Nb2S3Se (P3m1)
functional: GGA-PBE
remark: doubtful
density of states within about 0.4 eV of the Fermi energy: 0.680 states/eV per atom

Al4P2AsSb (R3m), (11-20) surface, 6.1 Å film
functional: revPBE
remark: doubtful: the gap is so narrow that the bands may be crossed or inverted
calculated direct gap E_g,dir: 0.086 eV

In2GaAl2As5 (Cm)
functional: GGA-PBEsol
shortest interatomic distance: 2.448 Å

Hf2Al3 (Fdd2), (100) surface, 9.5 Å film
functional: PET-OMat-S (machine-learned potential)
surface energy σ: 1.74 J/m2

CaNiPI (R3m), two-dimensional crystal, 3-layer
functional: LDA
remark: doubtful
electron work function: 5.60 eV

In4AlP2As3 (I-4m2)
functional: PBE+D3
conduction-band effective mass: 0.04 m_0

SnSi3 (P3m1), (11-20) surface, 12.2 Å film, hydrogen-capped
functional: r²SCAN
CBM depth below vacuum: 3.49 eV

CrNbSe4 (Pmn21), sheet, 2 layers
functional: rev-vdW-DF2
calculated band gap: 0.00 eV

GaAlGeO5 (Pc)
functional: PBE+D3(BJ)
calculated band gap: 2.88 eV

CuPt-ordered GaAlAs2 (R3m), (11-20) surface, slab thickness = 4.0 Å
functional: GGA-PBEsol
mean distance to the closest neighbouring atom: 2.405 Å
distance between the top and bottom atomic planes of the slab: 2.511 Å
shortest interatomic distance: 2.403 Å

rock-salt SnSe (Fm-3m), (110) surface, slab thickness = 6.3 Å
functional: LAK
remark: doubtful: it includes the strain energy of another functional's geometry
surface energy σ: 0.36 J/m2

Pt6NiIrSi8 (Cm)
functional: revTPSS
remark: doubtful: it includes the strain energy of another functional's geometry
mixing energy relative to Pt3NiSi4 and Pt3IrSi4 in the Cm structure: 1.024 meV per atom

Ga2AlAsSb2 (Imm2), (100) surface, slab thickness = 4.3 Å
functional: r²SCAN
surface energy σ: 0.52 J/m2

In4P2AsSb (P-4m2), neutral In vacancy (next to 2 P and 2 Sb), biaxially strained by -0.75% in the (001) plane, cell of 32 atoms
functional: LAK
calculated ε(lowest unoccupied) − ε(highest occupied): 0.000 eV

Sr2MnO4 (I4/mmm)
functional: LDA
maximum local spin moment: 2.148 μB
experimental value: ordered moment 2.42 μB (K2NiF4 type, for Mn, along c, neutron diffraction)

VW2N3 (Amm2), Sn substituting for W (site 1 of 2), dopant: Sn, 25%
functional: WC
remark: doubtful: the average over energy may be far from the value at the Fermi level itself, and can even change the other way
density of states within about 0.4 eV of the Fermi energy: 0.422 states/eV per atom